DFT results

1. O60Al40 glass: r2SCAN+rVV10 (remark: a learned potential made the glass; this method failed its lab check; its conductivities tend to be low) Allen-Feldman thermal conductivity at 600 K 1.93 W m⁻¹ K⁻¹
2. Te54.55Ge27.27Sb18.18 glass: r2SCAN+rVV10 (remark: a learned potential made the glass; this method failed its lab check; its conductivities tend to be low) Allen-Feldman thermal conductivity at 100 K 0.147 W m⁻¹ K⁻¹, Allen-Feldman thermal conductivity at 150 K 0.152 W m⁻¹ K⁻¹, Allen-Feldman thermal conductivity at 200 K 0.155 W m⁻¹ K⁻¹, Allen-Feldman thermal conductivity at 250 K 0.156 W m⁻¹ K⁻¹, Allen-Feldman thermal conductivity at 400 K 0.157 W m⁻¹ K⁻¹, Allen-Feldman thermal conductivity at 500 K 0.157 W m⁻¹ K⁻¹
3. amorphous In78Zn22 oxide: r2SCAN+rVV10 (remark: a learned potential made the glass; this method failed its lab check; its conductivities tend to be low) Allen-Feldman thermal conductivity at 100 K 0.463 W m⁻¹ K⁻¹, Allen-Feldman thermal conductivity at 150 K 0.601 W m⁻¹ K⁻¹, Allen-Feldman thermal conductivity at 200 K 0.695 W m⁻¹ K⁻¹, Allen-Feldman thermal conductivity at 250 K 0.759 W m⁻¹ K⁻¹, Allen-Feldman thermal conductivity at 400 K 0.853 W m⁻¹ K⁻¹, Allen-Feldman thermal conductivity at 500 K 0.880 W m⁻¹ K⁻¹
4. Ta2O5–Sc2O3 glass (89 mol% Ta2O5, 11 mol% Sc2O3): r2SCAN+rVV10 (remark: a learned potential made the glass; this method failed its lab check; its conductivities tend to be low) Allen-Feldman thermal conductivity at 100 K 0.345 W m⁻¹ K⁻¹, Allen-Feldman thermal conductivity at 150 K 0.467 W m⁻¹ K⁻¹, Allen-Feldman thermal conductivity at 200 K 0.556 W m⁻¹ K⁻¹, Allen-Feldman thermal conductivity at 250 K 0.622 W m⁻¹ K⁻¹, Allen-Feldman thermal conductivity at 400 K 0.735 W m⁻¹ K⁻¹, Allen-Feldman thermal conductivity at 500 K 0.773 W m⁻¹ K⁻¹
5. amorphous Hf54Sc25La21 oxide: r2SCAN+rVV10 (remark: a learned potential made the glass; this method failed its lab check; its conductivities tend to be low) Allen-Feldman thermal conductivity at 100 K 0.412 W m⁻¹ K⁻¹, Allen-Feldman thermal conductivity at 150 K 0.568 W m⁻¹ K⁻¹, Allen-Feldman thermal conductivity at 200 K 0.683 W m⁻¹ K⁻¹, Allen-Feldman thermal conductivity at 250 K 0.764 W m⁻¹ K⁻¹, Allen-Feldman thermal conductivity at 400 K 0.889 W m⁻¹ K⁻¹, Allen-Feldman thermal conductivity at 500 K 0.926 W m⁻¹ K⁻¹
6. La2O3–BaO–HfO2 glass (61.3 mol% La2O3, 29 mol% BaO, 9.7 mol% HfO2): r2SCAN+rVV10 (remark: a learned potential made the glass; this method failed its lab check; its conductivities tend to be low) Allen-Feldman thermal conductivity at 600 K 0.737 W m⁻¹ K⁻¹
7. SnO2–GeO2–ZnO glass (65 mol% SnO2, 22 mol% GeO2, 13 mol% ZnO): r2SCAN+rVV10 (remark: a learned potential made the glass; this method failed its lab check; its conductivities tend to be low) Allen-Feldman thermal conductivity at 600 K 0.813 W m⁻¹ K⁻¹
8. In2O3–SnO2–ZnO–WO3 glass (25 mol% In2O3, 28.7 mol% SnO2, 28.7 mol% ZnO, 17.5 mol% WO3): r2SCAN+rVV10 (remark: a learned potential made the glass; this method failed its lab check; its conductivities tend to be low) Allen-Feldman thermal conductivity at 100 K 0.396 W m⁻¹ K⁻¹, Allen-Feldman thermal conductivity at 150 K 0.514 W m⁻¹ K⁻¹, Allen-Feldman thermal conductivity at 200 K 0.595 W m⁻¹ K⁻¹, Allen-Feldman thermal conductivity at 250 K 0.651 W m⁻¹ K⁻¹, Allen-Feldman thermal conductivity at 400 K 0.739 W m⁻¹ K⁻¹, Allen-Feldman thermal conductivity at 500 K 0.765 W m⁻¹ K⁻¹
9. Si0.75Zr0.25O0.69N0.88 glass: r2SCAN+rVV10 (remark: a learned potential made the glass; this method failed its lab check; its conductivities tend to be low) Allen-Feldman thermal conductivity at 600 K 1.15 W m⁻¹ K⁻¹
10. Si0.58Y0.37Al0.05O0.82N0.65 glass: r2SCAN+rVV10 (remark: a learned potential made the glass; this method failed its lab check; its conductivities tend to be low) Allen-Feldman thermal conductivity at 100 K 0.402 W m⁻¹ K⁻¹, Allen-Feldman thermal conductivity at 150 K 0.572 W m⁻¹ K⁻¹, Allen-Feldman thermal conductivity at 200 K 0.696 W m⁻¹ K⁻¹, Allen-Feldman thermal conductivity at 250 K 0.786 W m⁻¹ K⁻¹, Allen-Feldman thermal conductivity at 400 K 0.944 W m⁻¹ K⁻¹, Allen-Feldman thermal conductivity at 500 K 0.998 W m⁻¹ K⁻¹
11. Si21Se79 glass (at.%): r2SCAN+rVV10 (remark: a learned potential made the glass; this method failed its lab check; its conductivities tend to be low) Allen-Feldman thermal conductivity at 100 K 0.117 W m⁻¹ K⁻¹, Allen-Feldman thermal conductivity at 150 K 0.126 W m⁻¹ K⁻¹, Allen-Feldman thermal conductivity at 200 K 0.131 W m⁻¹ K⁻¹, Allen-Feldman thermal conductivity at 250 K 0.134 W m⁻¹ K⁻¹, Allen-Feldman thermal conductivity at 400 K 0.138 W m⁻¹ K⁻¹, Allen-Feldman thermal conductivity at 500 K 0.140 W m⁻¹ K⁻¹
12. Ta2O5–TiO2–HfO2 glass (60 mol% Ta2O5, 22.4 mol% TiO2, 17.6 mol% HfO2): r2SCAN+rVV10 (remark: a learned potential made the glass; this method failed its lab check; its conductivities tend to be low) Allen-Feldman thermal conductivity at 600 K 0.870 W m⁻¹ K⁻¹